Calculated properties

4H-silicon carbide, C$_{i}$–P$_{Si}$, 4H polytype, charge 0, spin 1/2, on the hexagonal site of Si, about Cs symmetry, nucleus: Si with 4 C at 1.83 to 1.89 Å, 3.62 Å from the atom with the most spin, mean of 2 alike by DFT-HSE06 (remark: the isotropic part lacks core polarization) -> eigenvalue of A(²⁹Si) closest to zero -12.0 MHz, ²⁹Si A-tensor principal component of second-largest magnitude -12.1 MHz, ²⁹Si HF tensor principal value A$_{ii}$ (largest in magnitude) -15.0 MHz
silicon-I, Zn$_{Si}$–Sb$_{Si}$, charge 0, spin 1/2, about Cs symmetry, nucleus: Si with 4 Si at 2.36 to 2.37 Å, 2.36 Å from the atom with the most spin, mean of 2 alike by DFT-HSE06 (remark: probably depends on the cell's size; the isotropic part lacks core polarization) -> eigenvalue of A(²⁹Si) closest to zero -0.46 MHz, ²⁹Si A-tensor principal component of second-largest magnitude -1.41 MHz, ²⁹Si HF tensor principal value A$_{ii}$ (largest in magnitude) -15.7 MHz
α-quartz silica [P3$_{2}$21], H$_{i}$–F$_{O}$, charge +1, spin 1/2, about C1 symmetry, nucleus: Si with 3 O at 1.57 to 1.59 Å and 1 F at 1.79 Å, 1.98 Å from the atom with the most spin by DFT-HSE06 (remark: this charge is never the stable one; the isotropic part lacks core polarization) -> eigenvalue of A(²⁹Si) closest to zero 16.8 MHz, ²⁹Si A-tensor principal component of second-largest magnitude 25.7 MHz, ²⁹Si HF tensor principal value A$_{ii}$ (largest in magnitude) 25.9 MHz
beta-silicon nitride [P6$_{3}$/m], Ge$_{N}$, charge 0, spin 1/2, on the N site with 3 Si at a mean 1.73 Å, about C3h symmetry, nucleus: Si with 4 N at 1.71 to 1.74 Å, 3.98 Å from the atom with the most spin, mean of 6 alike by DFT-HSE06 (remark: this charge is never the stable one; the isotropic part lacks core polarization) -> eigenvalue of A(²⁹Si) closest to zero -2.04 MHz, ²⁹Si A-tensor principal component of second-largest magnitude -2.29 MHz, ²⁹Si HF tensor principal value A$_{ii}$ (largest in magnitude) -2.79 MHz